Computed values

Q: What does r2SCAN+rVV10 give for hexagonal In2TeSe [P-6m2]?
A: The D_calc is 5.58 g/cm³, the formation energy with respect to competing phases is 19 meV per atom and the crystal binding energy relative to isolated atoms is 3.15 eV atom⁻¹.

Q: What does r²SCAN give for hexagonal ZrFe3Ge2 [P6/mmm]?
A: The D_calc is 7.66 g/cm³, the formation energy with respect to competing phases is 84 meV per atom, the crystal binding energy relative to isolated atoms is 4.83 eV atom⁻¹ and the density of states at the Fermi level is 0.24 per eV per atom.

Q: What does r²SCAN give for trigonal Ti10GeSb6 [P-31m]?
A: The D_calc is 6.83 g/cm³, the formation energy with respect to competing phases is -13 meV per atom, the crystal binding energy relative to isolated atoms is 4.50 eV atom⁻¹ and the density of states at the Fermi level is 0.69 per eV per atom.

Task: estimate the r²SCAN result for tetragonal ZrTiSb [I4/mmm] (spin-unpolarized).
Answer: D_calc 7.01 g/cm³ and density of states at the Fermi level 0.562 per eV per atom

Task: estimate the r²SCAN result for Sc3CS2 [Immm].
Answer: D_calc 3.63 g/cm³, formation energy with respect to competing phases 36 meV per atom, crystal binding energy relative to isolated atoms 6.00 eV atom⁻¹ and density of states at the Fermi level 0.28 per eV per atom

Task: estimate the r²SCAN result for La3GdO [P4/mmm].
Answer: D_calc 7.11 g/cm³, crystal binding energy relative to isolated atoms 4.91 eV atom⁻¹ and density of states at the Fermi level 0.83 per eV per atom

Task: estimate the r²SCAN result for tetragonal Mg2RuO4 [P4122].
Answer: D_calc 4.69 g/cm³, formation energy with respect to competing phases 35 meV per atom and crystal binding energy relative to isolated atoms 5.19 eV atom⁻¹

Q: What does r²SCAN give for Mn2CoSi [I-4m2]?
A: The D_calc is 7.05 g/cm³, the formation energy with respect to competing phases is 93 meV per atom, the crystal binding energy relative to isolated atoms is 4.26 eV atom⁻¹ and the density of states at the Fermi level is 0.24 per eV per atom.

Q: What does r2SCAN+rVV10 give for cubic Cs2TlAgF6 [Fm-3m]?
A: The D_calc is 6.12 g/cm³, the formation energy with respect to competing phases is -22 meV per atom and the crystal binding energy relative to isolated atoms is 3.60 eV atom⁻¹.

Q: What does r²SCAN give for wurtzite MgTe [P63mc]?
A: The D_calc is 3.73 g/cm³, the formation energy with respect to competing phases is -526 meV per atom and the crystal binding energy relative to isolated atoms is 3.05 eV atom⁻¹.
Experimentally, MgTe (P63mc) has a density of 3.85 g/cm³ (wurtzite). Experimentally, MgTe (phase not stated) has a cohesive energy of 2.86 eV per atom (heats of formation).

Task: estimate the r²SCAN result for hexagonal Li3Co2Ga3 [P-62m].
Answer: D_calc 5.33 g/cm³ and crystal binding energy relative to isolated atoms 3.04 eV atom⁻¹

Q: What does r²SCAN give for V4AlSn [P4/mmm]?
A: The D_calc is 6.30 g/cm³, the formation energy with respect to competing phases is 47 meV per atom, the crystal binding energy relative to isolated atoms is 4.44 eV atom⁻¹ and the density of states at the Fermi level is 0.93 per eV per atom.

Task: estimate the r²SCAN result for Cd2Si2AsP3 [C2].
Answer: D_calc 4.26 g/cm³, formation energy with respect to competing phases 3 meV per atom and crystal binding energy relative to isolated atoms 3.33 eV atom⁻¹

Q: What does r2SCAN+rVV10 give for olivine-type Ca2SnS4?
A: The D_calc is 2.94 g/cm³, the formation energy with respect to competing phases is 22 meV per atom and the crystal binding energy relative to isolated atoms is 4.49 eV atom⁻¹.
When it is measured, the density is 2.9256 g/cm³ (orthorhombic, calculated from X-ray cell).

Task: estimate the r²SCAN result for tetragonal Sc4AuCd3 [P4/mmm].
Answer: D_calc 7.00 g/cm³, formation energy with respect to competing phases 11 meV per atom, crystal binding energy relative to isolated atoms 3.30 eV atom⁻¹ and density of states at the Fermi level 0.75 per eV per atom

Task: estimate the r²SCAN result for trigonal Ni3VTe4 [P-3m1].
Answer: D_calc 7.73 g/cm³, formation energy with respect to competing phases 87 meV per atom, crystal binding energy relative to isolated atoms 3.69 eV atom⁻¹ and density of states at the Fermi level 0.54 per eV per atom